[DFT (PBEsol)] Mn diffusion in bulk hcp Ru (remark: the same calculation in r2SCAN missed its lab check): Mn–V pair migration energy (Ru sites) = 2.13 eV